r2SCAN run on tetragonal Lu₂Au₂In [P4/mbm], copper incorporated on the gold sublattice, 1/12 substitution finished: N(E) within ~0.4 eV of EF = 0.514 states/eV per atom
optB88-vdW run on Pt5InBi [P4/mmm] finished: N(E) within ~0.4 eV of EF = 0.404 states/eV per atom
vdW-DF run on tetragonal ordered La₂Zn₀.₅Cd₀.₅As₄ [I4̄2m] finished: N(E) within ~0.4 eV of EF = 0.262 states/eV per atom
r2SCAN run on cubic V₂MoMn [Fm3̄m], iron incorporated on the manganese sublattice, 1/8 substitution finished: N(E) within ~0.4 eV of EF = 0.591 states/eV per atom
HSE06 run on monoclinic ordered Hf₀.₂Zr₀.₈C [C2/m], tungsten incorporated on the zirconium sublattice (site 1 of 2), 1/12 substitution finished: N(E) within ~0.4 eV of EF = 0.143 states/eV per atom
HSE06 run on RuIrCu2Al8 [P422], Ag substituting for Cu (next to 8 Al and 2 Ru), 1 in 8 finished: N(E) within ~0.4 eV of EF = 0.365 states/eV per atom
r2SCAN+rVV10 run on cubic Fe₁₄CoPt [Pm3̄m], neutral cobalt on the iron site (site 1 of 3), supercell of 32 atoms finished: N(E) within ~0.4 eV of EF = 0.537 states/eV per atom, spin polarization near the Fermi level = -49.75 %, net spin magnetic moment per cell = 79.22 μ_B, maximum atom-resolved spin moment = 2.925 μ_B
PBEsol run on cubic TiCu₂ [Fd3̄m], manganese incorporated on the copper sublattice, 1/16 substitution (remark: doubtful) finished: N(E) within ~0.4 eV of EF = 1.039 states/eV per atom, spin polarization near the Fermi level = 28.95 %, net spin magnetic moment per cell = 9.703 μ_B, maximum atom-resolved spin moment = 2.248 μ_B
AM05 run on tetragonal SrMg₆Al₂ [P4/mmm] finished: N(E) within ~0.4 eV of EF = 0.422 states/eV per atom
r2SCAN run on tetragonal TiCu₂Al [P4mm], hafnium incorporated on the titanium sublattice (site 2 of 3), 1/12 substitution finished: N(E) within ~0.4 eV of EF = 0.425 states/eV per atom
r2SCAN+rVV10+SOC run on rhombohedral Zr₂V₃Mn [R3̄m], titanium incorporated on the zirconium sublattice, 1/8 substitution finished: N(E) within ~0.4 eV of EF = 1.014 states/eV per atom
PBEsol run on orthorhombic Ga₃AlNAs₃ [Pmm2], neutral interstitial oxygen atom, supercell of 32 atoms finished: N(E) within ~0.4 eV of EF = 0.037 states/eV per atom
HSE06 run on triclinic Pt₂Pd₈Sn [P1̄], neutral palladium vacancy (site 1 of 4), supercell of 33 atoms finished: N(E) within ~0.4 eV of EF = 0.761 states/eV per atom
HISS run on monoclinic TiMo₃STe₇ [Pm] finished: N(E) within ~0.4 eV of EF = 0.284 states/eV per atom
r2SCAN run on Fe3Co4Pt2Ni [P4mm], neutral Pt-on-Fe antisite (site 2 of 3), 40-atom cell finished: N(E) within ~0.4 eV of EF = 0.590 states/eV per atom, spin polarization near the Fermi level = -58.27 %, net spin magnetic moment per cell = 69.56 μ_B, maximum atom-resolved spin moment = 3.111 μ_B
r2SCAN run on trigonal Co₂AlSi₂ [P3̄m1], palladium incorporated on the aluminum sublattice, 1/6 substitution finished: N(E) within ~0.4 eV of EF = 0.429 states/eV per atom
r2SCAN run on cubic MgY₃C [Pm3̄m], neutral magnesium vacancy, supercell of 40 atoms finished: N(E) within ~0.4 eV of EF = 0.833 states/eV per atom
N12 run on tetragonal LaCoGa₆ [P4/mmm], neutral gallium on the lanthanum site, supercell of 32 atoms finished: N(E) within ~0.4 eV of EF = 0.482 states/eV per atom
PBEsol run on YIrZn [P31m], Gd substituting for Y, 1 in 9 finished: N(E) within ~0.4 eV of EF = 0.478 states/eV per atom, spin polarization near the Fermi level = -0.31 %, net spin magnetic moment per cell = 7.045 μ_B, maximum atom-resolved spin moment = 6.955 μ_B
optB88-vdW run on orthorhombic ScSe₅ [Cmcm], sulfur incorporated on the selenium sublattice (3-fold site), 1/30 substitution (remark: doubtful: the cells may differ in a second way, such as a distortion that only some of them made, so their differences needn't come from the stated change) finished: N(E) within ~0.4 eV of EF = 0.478 states/eV per atom
PBEsol run on cubic Cr₂Rh [Fd3̄m], vanadium incorporated on the chromium sublattice, 1/16 substitution finished: N(E) within ~0.4 eV of EF = 0.886 states/eV per atom
r2SCAN+SOC run on hexagonal Zr₃Nb₂Sn₃ [P6₃/mcm] finished: N(E) within ~0.4 eV of EF = 0.640 states/eV per atom
rMS-RPBEl run on orthorhombic ordered Ge₁.₅Si₁.₅C₂ [Imm2] finished: N(E) within ~0.4 eV of EF = 0.128 states/eV per atom
mBEEF run on trigonal Hf₆GeAs₂ [P31m], neutral interstitial oxygen atom, supercell of 27 atoms finished: N(E) within ~0.4 eV of EF = 0.448 states/eV per atom
r2SCAN+rVV10 run on fcc Fe, gold on a lattice site, 1/27 substitution finished: N(E) within ~0.4 eV of EF = 0.862 states/eV per atom, spin polarization near the Fermi level = -68.05 %, net spin magnetic moment per cell = 73.98 μ_B, maximum atom-resolved spin moment = 2.954 μ_B
HSE06 run on cubic Sr₄BiTe₃ [Pm3̄m] finished: N(E) within ~0.4 eV of EF = 0.466 states/eV per atom
HISS run on orthorhombic CoRu₃Ni₃ [Imm2] finished: N(E) within ~0.4 eV of EF = 0.344 states/eV per atom, spin polarization near the Fermi level = -15.36 %, maximum atom-resolved spin moment = 2.314 μ_B
PBEsol run on tetragonal CrMo₅Ge₂ [P4̄m2] finished: N(E) within ~0.4 eV of EF = 0.563 states/eV per atom, energy relative to the composition-weighted average of Cr₃Ge and Mo₃Ge in their Pm3̄n forms = 30.27 meV/atom
LDA run on hexagonal Pt₃Pd₃Ge₂Si [P6̄] finished: N(E) within ~0.4 eV of EF = 0.231 states/eV per atom
PBEsol run on B2 NiMn, tin incorporated on the manganese sublattice, 1/16 substitution finished: N(E) within ~0.4 eV of EF = 0.819 states/eV per atom, spin polarization near the Fermi level = -39.60 %, maximum atom-resolved spin moment = 3.449 μ_B
PBEsol run on tetragonal MnPt₁₄Pd [P4/mmm], neutral manganese on the platinum site (site 3 of 5), supercell of 32 atoms finished: N(E) within ~0.4 eV of EF = 1.281 states/eV per atom, spin polarization near the Fermi level = 12.17 %, net spin magnetic moment per cell = 12.44 μ_B, maximum atom-resolved spin moment = 3.741 μ_B
HSE06 run on trigonal Sc₃NiAl₅ [P31m], neutral interstitial argon atom, supercell of 27 atoms finished: N(E) within ~0.4 eV of EF = 0.285 states/eV per atom